First-principles data

shandite Tl₂Rh₃S₂, crystal structure from r2SCAN by LAK => average carrier speed at the Fermi level 3.64 ×10⁵ m/s
orthorhombic Sc₃P (Pnma), DFT-r2SCAN optimised structure, c0 < a0 < b0 by DFT-HSE06 => average carrier speed at the Fermi level 2.21 ×10⁵ m/s
HfNiP (Pnma), r2SCAN structure, axes b < a < c by DFT-r2SCAN => average carrier speed at the Fermi level 3.15 ×10⁵ m/s
cubic InPtLi₂ (F4̄3m), crystal structure from r2SCAN by DFT-PBEsol => average carrier speed at the Fermi level 9.49 ×10⁵ m/s
hexagonal Al₅Ba₃ (P6₃/mmc), crystal structure from r2SCAN by LAK => average carrier speed at the Fermi level 4.46 ×10⁵ m/s
Li9Al4 (C2/m), r2SCAN structure, axes b < c < a by LAK => average carrier speed at the Fermi level 7.65 ×10⁵ m/s
hexagonal Hg₃Li (P6₃/mmc), crystal structure from r2SCAN by DFT-HSE06 => average carrier speed at the Fermi level 12.7 ×10⁵ m/s
orthorhombic TlPd₂ (Pnma), geometry optimized at the r²SCAN level, axis convention b < a < c by r²SCAN + spin-orbit coupling => average carrier speed at the Fermi level 6.38 ×10⁵ m/s
L11 AgSbTe₂, crystal structure from r2SCAN by DFT-HSE06 (remark: without dispersion, so weakly bound layers or chains may lie too far apart; the lattice has imaginary phonons at 295 K in one or more functionals) => average carrier speed at the Fermi level 4.39 ×10⁵ m/s
orthorhombic Ga₂Zr (Cmmm), r2SCAN-relaxed structure, a < c < b by LAK => average carrier speed at the Fermi level 6.74 ×10⁵ m/s
LuNi4As2 (P42/mnm), r2SCAN structure by LAK => average carrier speed at the Fermi level 3.02 ×10⁵ m/s
cubic Bi₃Sr₄ (I4̄3d), crystal structure from r2SCAN by DFT-HSE06 (remark: without dispersion, so weakly bound layers or chains may lie too far apart) => average carrier speed at the Fermi level 2.78 ×10⁵ m/s
orthorhombic AuNaGe (Imm2), r²SCAN geometry, a < b < c setting by DFT-HSE06 => average carrier speed at the Fermi level 9.43 ×10⁵ m/s
hexagonal HfI₃ (P6₃/mcm), crystal structure from r2SCAN by DFT-HSE06 (remark: without dispersion, so weakly bound layers or chains may lie too far apart; this method found a gap on its coarse mesh, which may be false) => average carrier speed at the Fermi level 10.6 ×10⁵ m/s
cubic Cu₂LiGe (Fm3̄m), crystal structure from r2SCAN by LAK => average carrier speed at the Fermi level 11.3 ×10⁵ m/s
cubic Pd₃NaO₄ (Pm3̄n), crystal structure from r2SCAN by DFT-r2SCAN => average carrier speed at the Fermi level 3.64 ×10⁵ m/s